First-principles data

Q: What does DFT-r2SCAN give for ordered Sc3In0.5Ga0.5 in No. 123?
A: The C_abs/V of a small sphere in water (400–700 nm) is 24 μm²/μm³ and the C_abs/V of a small sphere in water (700–1350 nm) is 5.2 μm²/μm³.

Q: What does DFT-r2SCAN give for Sc7Hf in Fm-3m?
A: The occupation n_3d per Sc atom is 1.8, the occupied Sc 3d band center relative to the Fermi level is -0.85 eV, the occupation n_5d per Hf atom is 3.2 and the occupied Hf 5d band center relative to the Fermi level is -0.92 eV.

Task: estimate the DFT-r2SCAN result for TaRuPt2 in No. 123.
Answer: real part of the dielectric function at 633 nm 18 and imaginary part of the relative permittivity at 633 nm 44

Q: What does r²SCAN+rVV10 shifted to the HSE06 gap give for KPb2Br5 in No. 140?
A: The long-wavelength refractive index is 2.20, the high-frequency dielectric constant is 4.85, the refractive index at 589 nm is 2.31, the long-wavelength Δn is 0.064, the refractive-index anisotropy at 589 nm is 0.076 and the Abbe value is 16.
Experiment gives KPb2Br5 (monoclinic, P21/c) a refractive index of 2.191 (at 630 nm, middle principal value).

Task: estimate the DFT-r2SCAN result for Ta4SiSe8 in F-43m.
Answer: interband ε2 at 3 eV 6.9 and interband ε2 at 5 eV 10

Q: What does r²SCAN+rVV10 give for LiBa2GaSe4 in No. 11?
A: The electron effective mass is 0.46 m_0.

Task: estimate the DFT-r2SCAN result for TiRhIr2 in P4/mmm.
Answer: volume per atom 14.2 Å³/atom

Task: estimate the DFT-r2SCAN result for Ca4ScAg5 in No. 123.
Answer: ρλ figure of merit along the worst transport axis 13.3 ×10⁻¹⁶ Ω m²

Q: What does DFT-r2SCAN give for CoBe in No. 221?
A: The bulk modulus B0 is 208 GPa.

Q: What does DFT-r2SCAN give for Ca3Pd8Pt in R-3m (remark: metallic, and in good metals electrons carry most of the heat)?
A: The bulk/shear modulus ratio is 2.72, the longitudinal acoustic velocity is 4.53 km s⁻¹, the sound velocity vT (shear mode) is 2.25 km s⁻¹, the vm is 2.53 km s⁻¹, the Debye temperature θD is 286 K and the glass limit of κ_lat is 0.72 W/(m·K).

Task: estimate the DFT-r2SCAN result for Y5Ag2Sb in I4/mcm.
Answer: volume per atom 26.9 Å³/atom

Q: What does DFT-r2SCAN give for ordered Hf0.5Ti0.5Si in No. 31?
A: The volume per atom is 15.8 Å³/atom.

Task: estimate the DFT-r2SCAN result for Ta6CoRu5 in No. 12.
Answer: Vzz(Co) 5.42 ×10²¹ V/m², electric field gradient asymmetry η at the cobalt nucleus 0.13, size of the Co NMR quadrupolar coupling CQ 55.0 MHz and highest zero-field quadrupole resonance frequency of the Co nuclei 11.8 MHz

Q: What does DFT-r2SCAN give for Fe4Ru8GaSi3 in R-3m?
A: The bulk modulus B0 is 260 GPa.

Task: estimate the DFT-r2SCAN result for the 121Sb Mössbauer spectrum of Ba2RhPd3Sb4 in No. 115.
Answer: average Mössbauer isomer shift (IS) referenced to InSb 0.27 mm/s

Q: What does DFT-r2SCAN give for CaNi5Zn7 in No. 44?
A: The occupation n_3d per Ni atom is 9.0, the occupied Ni 3d band center relative to the Fermi level is -1.77 eV, the occupation n_3d per Zn atom is 10 and the occupied Zn 3d band center relative to the Fermi level is -7.48 eV.